DFT results

Calculations on a neutral Ga-on-Al antisite defect (site 6 of 7) in Al7As4GaSb4 (R3m) (supercell of 48 atoms) with r²SCAN yield a mean outward relaxation of the nearest neighbours around the defect of -0.011 Å and a greatest distance moved by any host atom of 0.020 Å. With HSE, we obtain for a neutral Ir-on-Co antisite defect in B2CoIrSc (I-4m2) (supercell of 25 atoms) an electronic density of states near the Fermi level (within about 0.4 eV) of 0.304 states/eV per atom. With SevenNet-0+D3(BJ) (machine-learned potential), we obtain for Se-site N (site 2 of 4) in CdS2Se4Zn5 (P1) (1/8 substitution) a substitution energy of 2.1 eV. With r²SCAN, we obtain for Cl-site Br in Cl6Fr2Ta (Fm-3m) (1/24 substitution) a substitution energy of 0.4 eV. Calculations on Al2Ni2Y (I4/mmm) with GGA-PBEsol yield a second-order elastic constant C33 of 153.6 GPa, a second-order elastic constant C44 of 40.43 GPa, a Poisson's ratio (Hill) of 0.378, a longitudinal sound velocity v_l (polycrystalline) of 5.361 km/s, a transverse wave speed c_T in a polycrystalline solid of 2.377 km/s and a Debye temperature from elastic constants of 317.0 K. Calculations on a neutral Ga vacancy (site 3 of 6) in As2Ga6P3Sb (Pmm2) (24-site supercell, all Δμ = 0 relative to the elemental phases) with MACE-MPA-0 (machine-learned potential) yield a defect formation enthalpy ΔH_f of 3.4 eV. With SevenNet-0 (machine-learned potential), we obtain for Cu2MoTi3 (P4/mmm) a second-order elastic constant C44 of 10.50 GPa, a Poisson's ratio (Hill) of 0.439, a longitudinal sound velocity v_l (polycrystalline) of 4.616 km/s, a transverse wave speed c_T in a polycrystalline solid of 1.521 km/s and a Debye temperature from elastic constants of 208.9 K. With GGA-PBEsol, we obtain for the (110) surface of MgTa4Rh5 (P4/mmm) (8.2 Å film) an electronic density of states near the Fermi level (within about 0.2 eV) of 0.988 states/eV per atom. With r²SCAN+SOC, we obtain for a neutral Ta vacancy (next to 2 Mo and 6 W) in MoTa6W5 (Immm) (24-site supercell, all Δμ = 0 relative to the elemental phases) (remark: doubtful: it includes the strain energy of another functional's geometry) a defect formation enthalpy ΔH_f of 5.2 eV. With HSE, we obtain for Ba3Bi2Na3P(10-10) surface (P-62m) (film 7.2 angstroms in thickness) a conduction band minimum below the vacuum level of 2.7 eV. With GGA-PBEsol, we obtain for BaRhZn2(11-20) surface (R3m) (film 8.7 angstroms in thickness) an electronic density of states near the Fermi level (within about 0.2 eV) of 0.480 states/eV per atom. With PBEsol+D3, we obtain for Ca2Cu4GeSi(10-10) surface (P-3m1) (film 7.1 angstroms in thickness) an E_vac − E_F of 3.5 eV.